r2SCAN predicts that BaMg₄Ag₂ (R3̄m) has a states at the Fermi level per eV per atom of its element (Ba 5d) of 1.02 and a states at the Fermi level per eV per atom of its element (Ag 4d) of 0.029.
r2SCAN predicts that ZrMn₂BC (Cmcm) has a states at the Fermi level per eV per atom of its element (Zr 4d) of 0.40, a states at the Fermi level per eV per atom of its element (Mn 3d) of 0.66, a states at the Fermi level per eV per atom of its element (B 2p) of 0.19 and a states at the Fermi level per eV per atom of its element (C 2p) of 0.11.
r2SCAN predicts that LaPtSn₃ (P2₁/m) has a states at the Fermi level per eV per atom of its element (La 5d) of 0.32, a states at the Fermi level per eV per atom of its element (La 4f) of 0.11, a states at the Fermi level per eV per atom of its element (Pt 5d) of 0.18, a states at the Fermi level per eV per atom of its element (Sn 5s) of 0.052 and a states at the Fermi level per eV per atom of its element (Sn 5p) of 0.26.
r2SCAN gives La6RuZn5 (Immm) a states at the Fermi level per eV per atom of its element (La 5d) of 0.94, a states at the Fermi level per eV per atom of its element (La 4f) of 0.13, a states at the Fermi level per eV per atom of its element (Ru 4d) of 0.42 and a states at the Fermi level per eV per atom of its element (Zn 3d) of 0.013.
r2SCAN gives CaMnPtGe2 (I-4m2) a states at the Fermi level per eV per atom of its element (Ca 3d) of 0.18, a states at the Fermi level per eV per atom of its element (Mn 3d) of 0.37, a states at the Fermi level per eV per atom of its element (Pt 5d) of 0.29, a states at the Fermi level per eV per atom of its element (Ge 4s) of 0.028 and a states at the Fermi level per eV per atom of its element (Ge 4p) of 0.27.
r2SCAN gives CoAl₂ (P4/mmm) a states at the Fermi level per eV per atom of its element (Co 3d) of 0.74 and a states at the Fermi level per eV per atom of its element (Al 3p) of 0.25.
r2SCAN predicts that La₃Co₂Ge₂ (Immm) has a states at the Fermi level per eV per atom of its element (La 5d) of 0.66, a states at the Fermi level per eV per atom of its element (La 4f) of 0.070, a states at the Fermi level per eV per atom of its element (Co 3d) of 0.62, a states at the Fermi level per eV per atom of its element (Ge 4s) of 0.011 and a states at the Fermi level per eV per atom of its element (Ge 4p) of 0.36.
r2SCAN+U predicts that MnNbO₄ (I4̄m2) has a states at the Fermi level per eV per atom of its element (Mn 3d) of 0.058, a states at the Fermi level per eV per atom of its element (Nb 4d) of 0.004 and a states at the Fermi level per eV per atom of its element (O 2p) of 0.022.
r2SCAN+rVV10 predicts that In₃Te (Imma) has a states at the Fermi level per eV per atom of its element (In 5s) of 0.099, a states at the Fermi level per eV per atom of its element (In 5p) of 0.30, a states at the Fermi level per eV per atom of its element (Te 5s) of 0.037 and a states at the Fermi level per eV per atom of its element (Te 5p) of 0.16.
r2SCAN gives Ti₂VNi₁₂Al (P6̄m2) a states at the Fermi level per eV per atom of its element (Ti 3d) of 0.075, a states at the Fermi level per eV per atom of its element (V 3d) of 0.40, a states at the Fermi level per eV per atom of its element (Ni 3d) of 0.14 and a states at the Fermi level per eV per atom of its element (Al 3p) of 0.15.
r2SCAN gives BaPdCuIn (R3m) a states at the Fermi level per eV per atom of its element (Ba 5d) of 0.55, a states at the Fermi level per eV per atom of its element (Pd 4d) of 0.25, a states at the Fermi level per eV per atom of its element (Cu 3d) of 0.11, a states at the Fermi level per eV per atom of its element (In 5s) of 0.050 and a states at the Fermi level per eV per atom of its element (In 5p) of 0.97.
r2SCAN predicts that BaMgPt₂Si₂ (P3̄m1) has a states at the Fermi level per eV per atom of its element (Ba 5d) of 0.41, a states at the Fermi level per eV per atom of its element (Pt 5d) of 0.25 and a states at the Fermi level per eV per atom of its element (Si 3p) of 0.59.
r2SCAN gives CaGa₄ (C2/m) a states at the Fermi level per eV per atom of its element (Ca 3d) of 0.12, a states at the Fermi level per eV per atom of its element (Ga 4s) of 0.035 and a states at the Fermi level per eV per atom of its element (Ga 4p) of 0.12.
r2SCAN gives Ag₅Zn₃ (P4/mmm) a states at the Fermi level per eV per atom of its element (Ag 4d) of 0.040 and a states at the Fermi level per eV per atom of its element (Zn 3d) of 0.005.
r2SCAN predicts that YFeGe₂ (Pnma) has a states at the Fermi level per eV per atom of its element (Y 4d) of 0.28, a states at the Fermi level per eV per atom of its element (Fe 3d) of 0.73, a states at the Fermi level per eV per atom of its element (Ge 4s) of 0.014 and a states at the Fermi level per eV per atom of its element (Ge 4p) of 0.12.
r2SCAN predicts that NiCo₃As₃S₅ (R3) has a states at the Fermi level per eV per atom of its element (Ni 3d) of 0.34, a states at the Fermi level per eV per atom of its element (Co 3d) of 0.44, a states at the Fermi level per eV per atom of its element (As 4s) of 0.042, a states at the Fermi level per eV per atom of its element (As 4p) of 0.11 and a states at the Fermi level per eV per atom of its element (S 3p) of 0.18.
r2SCAN gives Cr₂MnGeN (Pmm2) a states at the Fermi level per eV per atom of its element (Cr 3d) of 0.55, a states at the Fermi level per eV per atom of its element (Mn 3d) of 0.35, a states at the Fermi level per eV per atom of its element (Ge 4s) of 0.089, a states at the Fermi level per eV per atom of its element (Ge 4p) of 0.33 and a states at the Fermi level per eV per atom of its element (N 2p) of 0.052.
r2SCAN gives MnFeIr6 (P4/mmm) a states at the Fermi level per eV per atom of its element (Mn 3d) of 0.52, a states at the Fermi level per eV per atom of its element (Fe 3d) of 0.49 and a states at the Fermi level per eV per atom of its element (Ir 5d) of 0.86.
r2SCAN gives La₄RuCu₃ (P4/mmm) a states at the Fermi level per eV per atom of its element (La 5d) of 0.83, a states at the Fermi level per eV per atom of its element (La 4f) of 0.11, a states at the Fermi level per eV per atom of its element (Ru 4d) of 0.70 and a states at the Fermi level per eV per atom of its element (Cu 3d) of 0.12.
r2SCAN predicts that Ti₂Bi₃Sb (Fmm2) has a states at the Fermi level per eV per atom of its element (Ti 3d) of 0.47, a states at the Fermi level per eV per atom of its element (Bi 6s) of 0.009, a states at the Fermi level per eV per atom of its element (Bi 6p) of 0.18, a states at the Fermi level per eV per atom of its element (Sb 5s) of 0.008 and a states at the Fermi level per eV per atom of its element (Sb 5p) of 0.16.
r2SCAN gives Sc₄CoRh₂Ga (R3̄m) a states at the Fermi level per eV per atom of its element (Sc 3d) of 0.40, a states at the Fermi level per eV per atom of its element (Co 3d) of 0.23, a states at the Fermi level per eV per atom of its element (Rh 4d) of 0.30, a states at the Fermi level per eV per atom of its element (Ga 4s) of 0.060 and a states at the Fermi level per eV per atom of its element (Ga 4p) of 0.23.
r2SCAN predicts that Sc₆AgTe₂ (Pnma) has a states at the Fermi level per eV per atom of its element (Sc 3d) of 1.06, a states at the Fermi level per eV per atom of its element (Ag 4d) of 0.070, a states at the Fermi level per eV per atom of its element (Te 5s) of 0.008 and a states at the Fermi level per eV per atom of its element (Te 5p) of 0.043.
r2SCAN+rVV10 gives Ba₂BiAs₂ (Cmmm) a states at the Fermi level per eV per atom of its element (Ba 5d) of 0.18, a states at the Fermi level per eV per atom of its element (Bi 6s) of 0.012, a states at the Fermi level per eV per atom of its element (Bi 6p) of 0.53, a states at the Fermi level per eV per atom of its element (As 4s) of 0.060 and a states at the Fermi level per eV per atom of its element (As 4p) of 0.33.
r2SCAN predicts that Hf₃Al₃C (Fd3̄m) has a states at the Fermi level per eV per atom of its element (Hf 5d) of 1.06, a states at the Fermi level per eV per atom of its element (Al 3p) of 0.27 and a states at the Fermi level per eV per atom of its element (C 2p) of 0.18.
r2SCAN gives spinel Ni₂CoS₄ a states at the Fermi level per eV per atom of its element (Ni 3d) of 0.25, a states at the Fermi level per eV per atom of its element (Co 3d) of 0.85 and a states at the Fermi level per eV per atom of its element (S 3p) of 0.31.
r2SCAN gives Gd₂Pd₂Cd (P4/mbm) a states at the Fermi level per eV per atom of its element (Gd 5d) of 1.00, a states at the Fermi level per eV per atom of its element (Gd 4f) of 0.046, a states at the Fermi level per eV per atom of its element (Pd 4d) of 0.11 and a states at the Fermi level per eV per atom of its element (Cd 4d) of 0.009.
r2SCAN predicts that YMgRh₂Si₂ (P3̄m1) has a states at the Fermi level per eV per atom of its element (Y 4d) of 0.46, a states at the Fermi level per eV per atom of its element (Rh 4d) of 0.42 and a states at the Fermi level per eV per atom of its element (Si 3p) of 0.35.
r2SCAN predicts that SrZn₃ (Pmmn) has a states at the Fermi level per eV per atom of its element (Sr 4d) of 0.74 and a states at the Fermi level per eV per atom of its element (Zn 3d) of 0.007.
r2SCAN predicts that FeRhGe₂ (Pmc2₁) has a states at the Fermi level per eV per atom of its element (Fe 3d) of 0.83, a states at the Fermi level per eV per atom of its element (Rh 4d) of 0.38, a states at the Fermi level per eV per atom of its element (Ge 4s) of 0.039 and a states at the Fermi level per eV per atom of its element (Ge 4p) of 0.18.
r2SCAN predicts that ZrCo₃P₂ (C2/m) has a states at the Fermi level per eV per atom of its element (Zr 4d) of 0.32, a states at the Fermi level per eV per atom of its element (Co 3d) of 0.52 and a states at the Fermi level per eV per atom of its element (P 3p) of 0.11.
r2SCAN predicts that Ca₂Pd₁₂As₇ (P3̄) has a states at the Fermi level per eV per atom of its element (Ca 3d) of 0.37, a states at the Fermi level per eV per atom of its element (Pd 4d) of 0.44, a states at the Fermi level per eV per atom of its element (As 4s) of 0.053 and a states at the Fermi level per eV per atom of its element (As 4p) of 0.62.
r2SCAN gives V₅Mn₄Ir (P4/mmm) a states at the Fermi level per eV per atom of its element (V 3d) of 0.61, a states at the Fermi level per eV per atom of its element (Mn 3d) of 0.33 and a states at the Fermi level per eV per atom of its element (Ir 5d) of 0.53.